copper (Fm-3m, no. 225), suspended (111)-oriented film, 1.86 nm in thickness,, 9 atomic layers thick, top surface covered by an ordered hydrogen overlayer at 9 atoms nm⁻², T = 300 K, current ∥ [1-21] | DFT (r2SCAN) (remark: not checked against measurements) | G_ball/W (ΔEF = -0.2 eV): 22.4 G₀/nm | G_ball/W (ΔEF = -0.1 eV): 22.0 G₀/nm | G_ball/W (ΔEF = +0.1 eV): 20.8 G₀/nm | G_ball/W (ΔEF = +0.2 eV): 20.5 G₀/nm